Calculated properties

Ta4SnC2As [P-6m2], Zr_Ta center (site 1 of 2), substitution level 1/16 by r²SCAN => cell length a 3.306 angstrom, cell parameter along the c axis 12.73 angstrom, average of the 3 shortest interatomic distances from the doping site 2.302 angstrom, volume change per atom 0.805 %
BiSbSTe2, sheet by r²SCAN => E_vac − E_CBM 4.35 eV
(010)-oriented Cu2HgGeS3Te surface [Cm], 11.9 Å thick film by GGA-PBEsol => computed bandgap 0.56 eV
14H polytype of lead iodide, sheet, number of layers: 4 by r2SCAN+rVV10+SOC => E_vac − E_CBM 4.41 eV